free-standing β-Ga₂O₃ (2̄01) slab (C2/m phase) with 6 cation layers, Miller indices referred to a 12.2 × 3.0 × 5.8 Å cell, 2×1 surface cell, 4 H₂O adsorbed per 45 Å² cell on each surface; r²SCAN on r²SCAN+rVV10 geometries (remark: not checked against measurements); energy relative to the bulk β (C2/m) phase and free H2O at 0 K -154.3 meV per cation